HSE06-D3(BJ)//r²SCAN+rVV10 run on unmodified β-Ga2O3(010) surface, reaction Ga(hfac)* + Hhfac(g) → Ga(hfac)2* + H* (on O) at a top Ga atom (originally bonded to 3 O), cell area 1.37 nm² (remark: not checked against measurements; a state may be metastable; crowded by its periodic images; the surface is metastable, as it has a lower form) finished: reaction energy of the ligand's uptake = -2.50 eV
RPBE on r²SCAN+rVV10 geometries run on one In atom on free-standing monolayer 1H-WSe2 with two neighbouring Se vacancies in the upper face (remark: the same calculation in r2SCAN+rVV10 missed its lab check) finished: binding energy (at its deepest site, against the free atom, positive if bound) = 1.49 eV, energy relative to the free atom (at the transition state for passing through) = 3.22 eV, energy relative to an adatom on the pristine sheet (at its deepest site) = -1.39 eV, energy relative to an adatom on the pristine sheet (at the transition state for passing through) = 3.32 eV
DFT-r2SCAN run on α-gallium nitride, H–H complex (H_{i}–H_{i}), charge 0, C3v symmetry, atom: one of the defect's two H, with 1 H as neighbours finished: single-atom (Einstein) wavenumber (stiffest axis, with all other atoms held) = 3160 cm-1, single-atom (Einstein) wavenumber (middle axis, with all other atoms held) = 1081 cm-1, single-atom (Einstein) wavenumber (softest axis, with all other atoms held) = 1073 cm-1
ωB97M-V//ωB97X-D3(BJ) run on gas-phase formation of MoO2(OOH)Br and HBr from MoO2Br2 and H2O2 by protonolysis finished: Eckart tunneling factor at the highest transition state (100 °C) = 1.4, Eckart tunneling factor at the highest transition state (200 °C) = 1.2, Eckart tunneling factor at the highest transition state (300 °C) = 1.1, Eckart tunneling factor at the highest transition state (400 °C) = 1.1
RPBE run on single Cu atom adsorbed on a pseudomorphic Pd bilayer on W(110) (remark: the same calculation in r2SCAN+rVV10 missed its lab check on metal adatoms; the added element's arrangement is assumed) finished: adsorption energy from the free atom (negative if bound) = -2.635 eV
PBE0-D3(BJ) on r²SCAN+rVV10 geometries run on amorphous SiOCN (hydrogen content 11 at.%, cell composition Si40O40N18C10H14), reaction Si-N + H2 → Si-H + H-N of one molecule with one Si-N bond, on average for 3 bonds taken as representative (remark: the same calculation in r2SCAN+rVV10 missed its lab check on reaction energies; the glass is a bond-switching model; at some sites the attacked bond doesn't fully break) finished: reaction energy (from the free gas and the empty glass, negative if favourable) = 1.59 eV
r²SCAN ΔSCF on r²SCAN+rVV10 geometries run on α-cristobalite SiO2(101) surface with 2.4 OSi(CH3)3 and 2.4 OH groups per nm², C atom (in C6H10; bonded to 2 C, and to C of the surface) of reacted 3-hexyne (turned into C7H13 (with CH3 from the slab, on Si)), θ = 0.61 nm⁻² (remark: its lab check passed, but had no case like this; one of several forms of this termination; other products may be lower) finished: core-level C 1s binding energy (from the vacuum level of the adsorbate-free surface, calibrated to one measured line) = 289.07 eV
r²SCAN-D4/SMD//B3LYP-D4 run on the aqueous reaction CH3C(O)OOH + H16OSi10 (SMILES O[Si]12[SiH2][SiH]3[SiH2][SiH]([SiH2][SiH]([SiH2]3)[SiH2]1)[SiH2]2) → CH3COOH + H16O2Si10 (SMILES O[Si]12O[SiH2][SiH]3[SiH2][SiH]([SiH2][SiH]([SiH2]3)[SiH2]1)[SiH2]2), undissociated molecules at 1 mol/L in pure water, no explicit solvent (remark: checked against only a few measurements) finished: Gibbs energy of reaction at 25 °C = -481.6 kJ/mol